First-principles data

[HSE06@PBE] ordered Mg0.5Zn0.5Se, (11-20)-oriented slab, approximately 8 Å thick: CBM depth below vacuum = 3.32 eV
[GGA-PBE] AlInMgO4 (R3m), (11-20) face, 6.6-Å-thick slab: CBM depth below vacuum = 4.04 eV
[r²SCAN] MoSeTe (P-3m1), free-standing 2D crystal, 3 ML (remark: doubtful): CBM depth below vacuum = 3.69 eV
[GGA-PBEsol] ordered CdS0.5Se0.5 (P6_3mc), (10-10) face, 11.0-Å-thick slab: CBM depth below vacuum = 4.74 eV
[r²SCAN] SnGeSb2Te5 (Cm), (010) face, 6.2-Å-thick slab: CBM depth below vacuum = 3.68 eV
[BLYP] zinc germanium nitride (R3m), (11-20) face, 4.8-Å-thick slab: CBM depth below vacuum = 4.73 eV
[GGA-PBE] beta-silicon nitride, (0001) face, 7.3-Å-thick slab: CBM depth below vacuum = 3.73 eV; vs lab value: Si3N4 (amorphous): electron affinity = 2.1 eV
[GGA-PBEsol] titanium dioxide, (001)-oriented slab, ~9 Å thick, outermost O replaced by Se: CBM depth below vacuum = 5.02 eV